Simulation summary

At the RPBE//rev-vdW-DF2 level, the decomposition of surface-bound AlHI to surface-bound AlH and iodine adatom on Mo(110) (remark: an adsorbate has partly split) shows an activation energy from the adsorbed reactant of 0.03 eV. At the B3LYP-D4/C-PCM with 12 explicit outer waters level, aqueous [Hg(NH3)4]²⁺ (tetrahedral, singlet) shows an average Hg–N(NH₃) bond distance of 2.296 Å, a count of donated hydrogen bonds to outer-sphere water of 7 and a number of hydrogen bonds donated to the solute by outer-shell water molecules of 0.00. According to r2SCAN+rVV10, HfCp2Cl2 adsorbed on TiN(111), with a full layer of O in the places of the next N (molecularly adsorbed at 1.08 per nm²) (remark: an idealized termination; a bond of the surface opens) has a minimum Cl-Ti distance between adsorbate Cl and surface Ti of 2.38 Å, a largest Δd(Hf-Cl) on adsorption of 0.183 Å, a largest Δd(Hf-C) on adsorption of -0.039 Å and a maximum change in C–C bond length upon adsorption of 0.014 Å. At the TASK level, Heusler LiAg$_{2}$In in Fm$\bar{3}$m (remark: not checked against measurements) shows a ρ₀λ product (constant mean free path approximation) of 9.57 ×10⁻¹⁶ Ω m².